| crystal | space group | system | theory | remark | result |
|---|---|---|---|---|---|
| B4C | Cm | interstitial Cr, in the growth that favours it most, with chemical potentials relative to the elements of -0.74 eV for Cr | r²SCAN with HSE06 band edges | a lower state may be missing; the defect may not keep this charge in a larger cell; an unsure finite-size correction; not checked against measurements | formation energy (charge +4, Fermi level at VBM) 3.26 eV |
| periclase (magnesium oxide) | - | Br substituting for O (Br_O), in the growth that favours it most, with chemical potentials relative to the elements of -2.57 eV for Br and -5.95 eV for O | r²SCAN with HSE06 band edges | not converged with the cell's size; not checked against measurements | formation energy (charge +1, Fermi level at VBM) 0.40 eV; formation energy with the Fermi level at midgap 3.67 eV |
| 4H-silicon carbide | - | interstitial As (As_i), in the growth that favours it most, with chemical potentials relative to the elements of 0 eV for As | r²SCAN with HSE06 band edges | a lower state may be missing; the guest may have taken a host atom's site; not checked against measurements | formation energy (charge +2, Fermi level at VBM) 6.75 eV; formation energy (charge +1, Fermi level at VBM) 8.25 eV; formation energy (charge 0, Fermi level at VBM) 10.16 eV; formation energy (charge -1, Fermi level at VBM) 13.00 eV |
| Pb2ZrTiO6 | R3m | interstitial P, with the pure elements as reservoirs | HSE06 | a lower state may be missing; not checked against measurements | formation energy (charge +3, Fermi level at VBM) -5.10 eV |
| hawleyite (cadmium sulfide) | - | interstitial Zn (Zn_i), in the growth that favours it most, with chemical potentials relative to the elements of -0.35 eV for Zn | r²SCAN with HSE06 band edges + a hydrogenic model with r²SCAN's band mass | a lower state may be missing; not checked against measurements | formation energy (charge +1, Fermi level at VBM) 0.24 eV; formation energy (charge 0, Fermi level at VBM) 2.33 eV |
| HfZrO4 | P21 | S on O's site, an ordered alloy, on the 2a site with 2 Zr + 1 Hf + 1 O neighbours at a mean 2.21 Å, in the growth that favours it most, with chemical potentials relative to the elements of -0.11 eV for S and -2.95 eV for O | r²SCAN with HSE06 band edges | not checked against measurements | formation energy (charge +3, Fermi level at VBM) -2.07 eV; formation energy (charge +2, Fermi level at VBM) -1.39 eV; formation energy (charge +1, Fermi level at VBM) 0.76 eV; formation energy (charge 0, Fermi level at VBM) 2.29 eV; formation energy with the Fermi level at midgap 2.29 eV |
| cubic zinc telluride | - | Si substituting for Zn (Si_Zn), in the growth that favours it most, with chemical potentials relative to the elements of 0 eV for Si and -0.91 eV for Zn | r²SCAN+rVV10 with HSE06 band edges | not checked against measurements | formation energy (charge +2, Fermi level at VBM) -0.08 eV; formation energy (charge +1, Fermi level at VBM) 0.80 eV; formation energy (charge 0, Fermi level at VBM) 1.87 eV; formation energy (charge -1, Fermi level at VBM) 4.21 eV; formation energy (charge -2, Fermi level at VBM) 6.29 eV; formation energy with the Fermi level at midgap 1.87 eV |
| CuAu-ordered Ga0.5Al0.5As | P-4m2 | Si substituting for Al (Si_Al), an ordered alloy, in the growth that favours it most, with chemical potentials relative to the elements of 0 eV for Si and -1 eV for Al | r²SCAN with HSE06 band edges + a hydrogenic model with r²SCAN's band mass | not converged with the cell's size; not checked against measurements | formation energy (charge 0, Fermi level at VBM) 1.24 eV |